Within DFT (PBEsol), AlAg3 (Imm2) is found to have a DOS within ~0.2 eV of EF of 0.273 states/eV per atom and a mean carrier speed at the Fermi energy of 10.31 10⁵ m/s.
Within DFT (PBEsol), AuHf4N2S (P-6m2) is found to have a ΔHf of -1.4 eV/atom.
Within HSE06 hybrid DFT, HfTa2Al4 (I4/mmm) is found to have a bulk modulus B of 147 GPa.
Within M06-SX, B2 IrAl (Pm-3m) (+0.75% biaxial strain in the (110) plane) is found to have a cell volume per atom of 13 Å^3/atom.
Within r2SCAN+D3(BJ), Sn2GeS3Se3 (P3m1) is found to have a cell volume per atom of 24 Å^3/atom.
Within DFT (PBEsol), AgBC4PN3 (R3m) is found to have a static εr of 3.
Within r2SCAN meta-GGA, GaRu3 (I4/mmm) is found to have a ΔHf of 0.0 eV/atom.
Within HISS+SOC, InZnScLu (I4/mmm) (-1.5% equibiaxial strain in (110)) is found to have a cell volume per atom of 22 Å^3/atom.